Calculated properties

Q: What does DFT-LDA give for cubic MnNi7 (Fm-3m, #225) (-0.75% biaxial strain parallel to (001))?
A: The net magnetization is 0.92 μ_B/atom.